Computed values

hydroxylated ($\bar{1}$11) surface of monoclinic HfO$_{2}$ with 2.3 terminal and 2.3 bridging OH groups per nm², surface Hf atom (bonded to 6 O, and to Si of the adsorbate; 1.8 Å below the adsorbate-free surface's top heavy atom) beside intact adsorbed SiF2, at a coverage of 0.76/nm² by PBEsol ΔSCF on r2SCAN+rVV10 geometries (remark: its lab check passed, but had no case like this; less sure for a transition metal in a compound) → Hf 4f7/2 relative binding energy (substrate line set to zero) -0.12 eV